Simulation summary

formula  case  theory  remark  initial-state ΔBE(O 1s) vs. the O mean in the defect-free film [eV]  initial-state chemical shift of the O 1s XPS binding energy from the same atom's defect-free value [eV]
InGaZnO$_4$ in the amorphous phase  O atom (bonded to 1 In, 1 Ga and 2 Zn; 3.17 Å from the defect) at interstitial H (charge -1; as H on metal; nearest metals Zn at 1.6 Å, In at 2.1 Å, Zn at 2.8 Å, In at 3.0 Å and Ga at 3.3 Å)  r²SCAN  not checked against measurements; a learned potential made the glass; usually not the lowest form at this charge; without the cell's charged background, about 0.2 eV higher per unit of positive charge; with the core hole its sign may differ  0.45  0.09